amorphous Si3N4, surface groups: 4.3 NH2/nm² + 4.3 NH/nm², HfCl4 adsorbed on a full inhibitor layer of 1,2-ethanedithiol (bound by ethanedithiol + NH2* → C2H5S2* + NH3; 3.4 per nm²), less one molecule per cell,, in-plane cell area 1.16 nm² | transition-state theory on r²SCAN+rVV10 (remark: not checked against measurements; one patch of a glass that a learned potential made; the reference layer relaxed to a lower form; the slab has a lower form; with estimated vibrations) | Arrhenius activation energy of molecular desorption at 250 °C: 1.16 eV | lg(A/s⁻¹) for desorption of the undissociated molecule, T = 250 °C: 17.4 | lg(k_des/s⁻¹), molecular desorption, T = 150 °C: 3.5 | lg(k_des/s⁻¹), molecular desorption, T = 250 °C: 6.2 | lg(k_des/s⁻¹), molecular desorption, T = 350 °C: 8.0
amorphous SiO2 with 4.1 OH per nm², Mo(CO)6 adsorbed on a full inhibitor layer of 1,3-dimethylimidazol-2-ylidene (bound by IMe + H* → C5H9N2*; 0.7 per nm²), 1.45 nm² cell | transition-state theory on HSE06-D3(BJ)//r²SCAN+rVV10 (remark: not checked against measurements; one patch of a glass that a learned potential made; the slab has a lower form; with estimated vibrations) | Arrhenius activation energy of molecular desorption at 250 °C: 0.55 eV | lg(k_des/s⁻¹), molecular desorption, T = 150 °C: 9.8 | lg(k_des/s⁻¹), molecular desorption, T = 250 °C: 11.1 | lg(k_des/s⁻¹), molecular desorption, T = 350 °C: 12.0
bare W(110), ZrCl4 adsorbed on a full inhibitor layer of butanethiol (bound by BuSH → C4H9* + S* + ½ H2; 2.7 per nm²), 1.48 nm² cell | transition-state theory on optB88-vdW//r²SCAN+rVV10 (remark: not checked against measurements; with estimated vibrations) | Arrhenius activation energy of molecular desorption at 250 °C: 1.11 eV | lg(k_des/s⁻¹), molecular desorption, T = 150 °C: 4.4 | lg(k_des/s⁻¹), molecular desorption, T = 250 °C: 6.9 | lg(k_des/s⁻¹), molecular desorption, T = 350 °C: 8.6